First-principles data

- H:Si(100)-2×1 with both atoms of every dimer singly terminated, reaction Si-H* + SiH3(NSi2H6) → Si-NSi2H6* + SiH4 (ligand's swap with surface hydrogen), 1.18 nm² cell: r2SCAN+rVV10 (remark: the saddle covers only part of the step) TS bond length of the new Si-N bond 2.09 angstrom, TS bond length of the new Si-H bond 2.00 angstrom, TS bond length of the scissile Si-H bond 1.59 angstrom, TS bond length of the scissile Si-N bond 1.83 angstrom
- the aqueous equilibrium [NiCl2(H2O)4] + Cl⁻ ⇌ [NiCl3(H2O)3]⁻ + H2O: r2SCAN-D4/SMD//B3LYP-D4 with no outer waters (remark: the same calculation in ωB97M-V/SMD missed its lab check; the method's mean absolute error on like measurements is 8.8 log units) binding constant expressed as log10 K at 25 °C 3.6